Simulation summary

We ran r2SCAN on Y<sub>4</sub>RuRh (space group I4<sub>1</sub>/amd) and found that its unscreened Drude ħω_p is 3.64 eV, its lowest plasmon energy is 11.23 eV, its localized surface plasmon resonance quality factor −ε<sub>1</sub>/ε<sub>2</sub> at 633 nm is 0.08, its solar absorptivity of the opaque material is 45 %, its luminous transmittance T<sub>lum</sub> for a 10 nm thin film is 35 % and its width of the energy range where the principal components of Re ε differ in sign is 0.00 eV. We ran r2SCAN+rVV10 on SrPdBi<sub>3</sub> (space group Pmn2<sub>1</sub>) and found that its unscreened Drude ħω_p is 3.66 eV, its minimum unscreened plasma energy over polarizations is 3.54 eV, its lowest plasmon energy is 11.40 eV, its localized surface plasmon resonance quality factor −ε<sub>1</sub>/ε<sub>2</sub> at 633 nm is 0.11, its solar absorptivity of the opaque material is 41 % and its luminous transmittance T<sub>lum</sub> for a 10 nm thin film is 26 %. We ran r2SCAN on Y<sub>2</sub>Pd<sub>3</sub>ZnSn<sub>4</sub> (space group P-4m2) and found that its unscreened Drude ħω_p is 4.37 eV, its minimum unscreened plasma energy over polarizations is 3.55 eV, its lowest plasmon energy is 13.68 eV, its solar absorptivity of the opaque material is 44 %, its luminous transmittance T<sub>lum</sub> for a 10 nm thin film is 28 % and its width of the energy range where the principal components of Re ε differ in sign is 0.00 eV. We ran r2SCAN on Ba<sub>2</sub>Zn<sub>4</sub>Sn<sub>3</sub>Ge (space group P-4m2) and found that its unscreened Drude ħω_p is 4.62 eV, its minimum unscreened plasma energy over polarizations is 2.29 eV, its lowest plasmon energy is 11.54 eV, its solar absorptivity of the opaque material is 43 %, its luminous transmittance T<sub>lum</sub> for a 10 nm thin film is 18 % and its width of the energy range where the principal components of Re ε differ in sign is 0.31 eV. When RuAl<sub>3</sub> (space group Cmcm) is calculated with r2SCAN, the unscreened Drude ħω_p is 4.23 eV, the minimum unscreened plasma energy over polarizations is 2.68 eV, the lowest plasmon energy is 19.26 eV, the solar absorptivity of the opaque material is 51 %, the luminous transmittance T<sub>lum</sub> for a 10 nm thin film is 32 % and the width of the energy range where the principal components of Re ε differ in sign is 0.05 eV. When Ca<sub>4</sub>HfNb<sub>3</sub>N<sub>8</sub> (space group R-3m) is calculated with r2SCAN, the unscreened Drude ħω_p is 4.25 eV, the minimum unscreened plasma energy over polarizations is 3.34 eV, the lowest plasmon energy is 1.65 eV, the energy width of the transparent range above the plasmon is 0.00 eV, the solar absorptivity of the opaque material is 58 % and the luminous transmittance T<sub>lum</sub> for a 10 nm thin film is 68 %. When Mg<sub>2</sub>WB<sub>6</sub> (space group P6/mmm) is calculated with r2SCAN, the unscreened Drude ħω_p is 4.61 eV, the minimum unscreened plasma energy over polarizations is 2.91 eV, the lowest plasmon energy is 1.97 eV, the energy width of the transparent range above the plasmon is 0.03 eV, the solar absorptivity of the opaque material is 54 % and the luminous transmittance T<sub>lum</sub> for a 10 nm thin film is 52 %. When Ca<sub>2</sub>Ir<sub>3</sub>ZnGe<sub>4</sub> (space group P-4m2) is calculated with r2SCAN, the unscreened Drude ħω_p is 4.40 eV, the minimum unscreened plasma energy over polarizations is 2.92 eV, the lowest plasmon energy is 16.86 eV, the localized surface plasmon resonance quality factor −ε<sub>1</sub>/ε<sub>2</sub> at 633 nm is 1.1, the solar absorptivity of the opaque material is 35 % and the luminous transmittance T<sub>lum</sub> for a 10 nm thin film is 41 %. When Sr2FeTiO6 (space group Fm-3m) is calculated with r2SCAN+U, the unscreened Drude ħω_p is 2.71 eV, the lowest plasmon energy is 1.41 eV, the energy width of the transparent range above the plasmon is 0.00 eV, the solar absorptivity of the opaque material is 70 %, the luminous transmittance T<sub>lum</sub> for a 10 nm thin film is 90 % and the mean imaginary part of the interband dielectric function from 800 to 2500 nm is 5.9. We ran r2SCAN+rVV10 on InZr<sub>2</sub>S<sub>4</sub> (space group P2/m) and found that its unscreened Drude ħω_p is 2.84 eV, its minimum unscreened plasma energy over polarizations is 1.47 eV, its lowest plasmon energy is 1.13 eV, its energy width of the transparent range above the plasmon is 0.16 eV, its solar absorptivity of the opaque material is 69 % and its luminous transmittance T<sub>lum</sub> for a 10 nm thin film is 57 %. We ran r2SCAN on Ta<sub>4</sub>WMn<sub>5</sub> (space group P4/mmm) and found that its unscreened Drude ħω_p is 4.06 eV, its minimum unscreened plasma energy over polarizations is 3.33 eV, its lowest plasmon energy is 23.23 eV, its solar absorptivity of the opaque material is 43 %, its luminous transmittance T<sub>lum</sub> for a 10 nm thin film is 10 % and its width of the energy range where the principal components of Re ε differ in sign is 0.00 eV. When IrPdSn<sub>4</sub> (space group P4/mmm) is calculated with r2SCAN, the unscreened Drude ħω_p is 5.23 eV, the minimum unscreened plasma energy over polarizations is 4.95 eV, the lowest plasmon energy is 15.25 eV, the solar absorptivity of the opaque material is 41 %, the luminous transmittance T<sub>lum</sub> for a 10 nm thin film is 21 % and the width of the energy range where the principal components of Re ε differ in sign is 0.00 eV.